DFT results

C at the Σ9 (114)[1-10] symmetric tilt grain boundary in bcc Mo, most stable site, one solute atom per 0.84 nm² by DFT-r2SCAN => shortest C-Mo distance from the solute 2.15 Å, net atomic charge of the C solute (Bader) -1.54 e, Voronoi cell volume of the C solute 9.9 Å^3